C DB with three Si nearest neighbours near the interface of SiO$_{2}$/4H-SiC, polar faces, 0.8 Å into the 4H-SiC from interface 2, the C face, (000-1), of 4H-SiC against SiO2, total charge +1, reaction: among the atoms of C-H + H on an anion, a step that breaks O-H and forms C-H by hybrid DFT (HSE06) (remark: one path at one site in one model; this method missed its lab check) => relative energy of the final state (reference: neutral DB, H$_{2}$ gas molecule, hole at E$_{V}$ of 4H-SiC) -1.98 eV